Computed values

## Al1 As1 In3 N2 P1 [P1], under uniaxial strain of -3% in the [001] direction
PET-MAD-S 1.6 (machine-learned potential) results
remark: without LO-TO splitting
highest phonon wavenumber at q = 0 (without LO–TO splitting): 657 cm⁻¹

## Cu4 Sc1 Ti1 Zr6 [I4mm], under biaxial strain of -2.4% in the (001) plane
SevenNet-l3i5 (machine-learned potential) results
ΔE vs. the undeformed cell: 5.383 meV per atom
average in-plane stress (σxx + σyy)/2 (tensile > 0): -1.931 GPa

## La2ScRhZn2 [I4/mmm]
LDA results
remark: doubtful: it includes the strain energy of another functional's geometry
excess enthalpy over a mechanical mixture of P4/mmm Sc3RhZn2 and P4/mmm La3RhZn2: 67.33 meV per atom

## Au3 Hg1 Mg2 Y2 [I4mm]
vdW-DF results
density of states within about 0.2 eV of the Fermi energy: 0.549 states/eV per atom